{"formula": "ScNbS4", "sg": "I-4m2", "case": "at 3 GPa", "xc": "PBEsol", "atomic volume [Å3/atom]": 19.9}
{"formula": "Ru₂P", "sg": "P6̄2m, #189", "xc": "PBEsol", "a [angstrom]": 5.977, "c-axis lattice parameter [angstrom]": 3.773, "ρ_calc [g/cm3]": 9.949, "mean nearest-neighbour distance [angstrom]": 2.270, "experiment": "Ru2P (Pnma): density 9.855 g/cm³ (x-ray)"}
{"formula": "GeSi3O8", "sg": "P321", "case": "P321 order with 12% unlike pairs", "xc": "LAK", "remark": "doubtful: it includes the strain energy of another functional's geometry", "formation energy per atom [eV atom⁻¹]": -2.71}
{"formula": "hexagonal La2O3", "sg": "P-3m1", "xc": "PBE", "softest optical mode frequency at q = 0 (negative if unstable) [cm-1]": 97.42}
{"formula": "ordered Al₀.₂₅In₀.₅Ga₀.₂₅N", "sg": "Cm, #8", "case": "+2.25% shear strain between [010] and [100]", "xc": "GW (G0W0@PBE)", "calculated band-gap energy [eV]": 1.33}
{"formula": "MgSnO₂", "sg": "P4/nmm, #129", "xc": "LDA", "calculated minimum vertical band gap [eV]": 1.720}
{"formula": "GaN", "xc": "PBEsol", "calculated band-gap energy [eV]": 1.90, "experiment": "band gap 3.39 eV (300 K)"}
{"formula": "Ba₂CdOsO₆", "sg": "Fm3̄m, #225", "case": "at 3 GPa", "xc": "r2SCAN", "DOS near EF (about ±0.2 eV) [states/eV per atom]": 0.495, "spin polarization near the Fermi level [%]": 100, "maximum local spin moment [Bohr magnetons]": 0.888}
{"formula": "ZrTa₆C₇", "sg": "R3̄m, #166", "case": "+1% uniaxial strain along [0001]", "xc": "PBEsol", "a [angstrom]": 3.151, "c-axis lattice parameter [angstrom]": 54.76, "ρ_calc [g/cm3]": 13.34, "mean nearest-neighbour distance [angstrom]": 2.230, "shortest bond length from C to its first coordination sphere [angstrom]": 2.215, "d_max from C to its first coordination shell [angstrom]": 2.309}
{"formula": "rutile (TiO₂)", "case": "-1.5% biaxial strain in the (100) plane", "xc": "r2SCAN", "remark": "without LO-TO splitting", "highest-frequency Γ mode without LO–TO splitting [cm-1]": 821, "experiment": "unstrained TiO2 (rutile, P42/mnm): highest zone-centre phonon 826 cm⁻¹ (single crystal, B2g mode)"}
{"formula": "PdNiGeSi", "sg": "Pm, #6", "case": "+0.8% uniaxial strain along [100]", "xc": "PBE", "DOS near EF (about ±0.2 eV) [states/eV per atom]": 0.299}
{"formula": "Ir3Co5", "sg": "Fmm2", "xc": "PBEsol", "spin polarization near the Fermi level [%]": -8.08, "maximum local spin moment [Bohr magnetons]": 1.597}